Q: What does r2SCAN give for Sc5Rh6Sn (Cmmm)?
A: The volume-specific absorption cross-section σ_abs/V of a small sphere in H₂O (400–700 nm) is 18 μm²/μm³ and the volume-specific absorption cross-section σ_abs/V of a small sphere in H₂O (700–1350 nm) is 6.3 μm²/μm³.

Q: What does r2SCAN give for tetragonal CaSi₂Zn₆ (P4/mmm, tetragonal)?
A: The color coordinate L* is 83, the a* (CIELAB colour) is 3, the CIELAB yellow-blue coordinate b* is 0.00 and the CIELAB chroma is 3.

Task: estimate the r2SCAN result for HfTa3C2As2 (P3m1).
Answer: average volume per atom 14.5 Å³/atom

Task: estimate the r2SCAN result for Y3ScSn2 (Ibam).
Answer: Y 4d contribution to N(EF) in states per eV per Y atom 0.78, Sc 3d contribution to N(EF) in states per eV per Sc atom 0.70, Sn 5s contribution to N(EF) in states per eV per Sn atom 0.006 and Sn 5p contribution to N(EF) in states per eV per Sn atom 0.22

Q: What does r2SCAN+rVV10 give for monoclinic NpS₄SrTl₂ (P2/m, monoclinic)?
A: The mh* (6° from c*) is 0.37 mₑ, the hole effective mass along [010] is 0.64 mₑ and the valence-band hole effective mass at an angle of 6° to a is 1.1 mₑ.

Q: What does r2SCAN+rVV10 give for rhombohedral Na₃SSe₃Ta (R3m, rhombohedral)?
A: The density-of-states mass of conduction electrons is 4.2 mₑ, the conduction band effective density of states Nc at 300 K is 2.1e+20 per cm³, the CB1–CB2 separation is 0.00 eV, the effective hole mass is 9.2 mₑ, the density of states effective mass of holes is 7.4 mₑ and the 300 K effective density of valence-band states NV is 5e+20 per cm³.

Task: estimate the r2SCAN result for orthorhombic La₃Pt₄Zn₄ (Immm, orthorhombic).
Answer: total DOS at the Fermi energy calculated with SOC 0.49 per eV per atom and cohesive energy including spin-orbit coupling 4.39 eV per atom

Task: estimate the r2SCAN+rVV10 result for triclinic C₁₇H₁₄Cu₂I₂NP (P1̄, triclinic).
Answer: stiffness coefficient c44 7.2 GPa, stiffness coefficient c55 3.6 GPa, stiffness coefficient c66 4.7 GPa, stiffness coefficient c14 0.0 GPa, stiffness coefficient c15 -0.5 GPa and stiffness coefficient c16 -0.2 GPa

Task: estimate the r2SCAN result for tetragonal EuRhSi₃ (I4mm, tetragonal) (remark: metallic, and in good metals electrons carry most of the heat).
Answer: electronic thermal conductivity at 300 K from the Wiedemann–Franz law (PBEsol) 29 W/(m·K), bulk modulus divided by modulus of rigidity 1.91, longitudinal sound velocity 5.47 km s⁻¹, transverse acoustic velocity 3.04 km s⁻¹, average sound velocity 3.39 km s⁻¹, θD 389 K and theoretical minimum κL 0.96 W/(m·K)

Q: What does r2SCAN+U give for monoclinic AgMnO₂ (C2/m, monoclinic)?
A: The average volume per atom is 12.6 Å³/atom.

Q: What does r2SCAN+rVV10 give for Cs2Rb3TlBr6 (C2/m)?
A: The splitting of the top two valence bands is 0.46 eV.

Task: estimate the r2SCAN result for orthorhombic Eu₂H₄Pd (Pnma, orthorhombic).
Answer: first-neighbor distance r(Pd–H) 1.75 Å and first-neighbor distance r(Eu–H) 2.46 Å